SnPt3S4Se4 (Cm, no. 8), neutral vacancy on the Se sublattice (site 4 of 4), 36-atom cell by HSE06+D3(BJ) -> calculated largest spacing between adjacent energy levels near the Fermi level 0.399 eV, calculated E_LUMO − E_HOMO 0.399 eV
chalcopyrite CuGaS2 (I-42d, no. 122), Se atom occupying a S lattice site, 1 in 16 by M05 -> calculated largest spacing between adjacent energy levels near the Fermi level 2.938 eV, calculated E_LUMO − E_HOMO 2.938 eV [experiment: undoped CuGaS2 (chalcopyrite, I-42d): band gap 2.53 eV (298 K, direct)]
Mg2Cd3HgTe6 (P-4m2, no. 115), neutral interstitial Mg, 24-atom cell by HSE06 hybrid DFT -> calculated largest spacing between adjacent energy levels near the Fermi level 0.423 eV, calculated E_LUMO − E_HOMO 0.423 eV
Sr5CaO6 (C2/m, no. 12), S atom occupying an O lattice site (site 2 of 2), 1 in 24 by DD-RSH-CAM -> calculated largest spacing between adjacent energy levels near the Fermi level 6.138 eV, calculated E_LUMO − E_HOMO 6.138 eV
CuTi2O5 (C2/c) by HISS -> calculated largest spacing between adjacent energy levels near the Fermi level 4.487 eV, calculated E_LUMO − E_HOMO 4.487 eV, maximum site-projected spin moment 0.800 μB
Mg2ZnTe3 (Cc, no. 9) by HSE06 hybrid DFT -> calculated largest spacing between adjacent energy levels near the Fermi level 2.862 eV, calculated E_LUMO − E_HOMO 2.862 eV
BaPdCl4 (Pbcn, no. 60), Sb atom occupying a Pd lattice site, 1 in 4 by MS-PBEl -> calculated largest spacing between adjacent energy levels near the Fermi level 1.016 eV, calculated E_LUMO − E_HOMO 1.014 eV
CdZn5O6 (C222, no. 21), N atom occupying an O lattice site (next to 1 Cd and 3 Zn), 1 in 12 by HSE06 hybrid DFT -> calculated largest spacing between adjacent energy levels near the Fermi level 1.357 eV, calculated E_LUMO − E_HOMO 1.357 eV, net spin magnetisation per cell 1 μB, maximum site-projected spin moment 0.620 μB